Computed values

According to ωB97M-V//r2SCAN+rVV10, the reaction O-H* + SiMe3Cl + H2O → O-SiMe3* + HCl + H2O (first ligand exchange) on hydroxylated (101) surface of α-cristobalite SiO2, 4.9 OH nm⁻², all single silanols (lateral cell area of 1.63 nm²) (remark: r2SCAN+rVV10 missed its lab check on barriers) has an activation barrier (from the adsorbed state) of 1.21 eV, a transition-state energy (relative to the separated reactants) of -0.05 eV and a reverse barrier (from an intermediate) of 1.03 eV.
According to HSE06-D3(BJ)//r2SCAN+rVV10, the reaction Si3H8(g) → SiH(SiH3)2* + H* (dissociative adsorption) at two top atoms that surface each other across a trough (bare Si and bare Si) on H-terminated Si(110) except at the reaction site (lateral cell area of 1.25 nm²) (remark: r2SCAN+rVV10 missed its lab check on barriers; the saddle may be that of another motion) has an activation barrier (from the adsorbed state) of 0.04 eV, a transition-state energy (relative to the separated reactants) of -0.57 eV, a reverse barrier of 2.27 eV and an overall barrier (largest rise from any state to a later one) of 0.04 eV.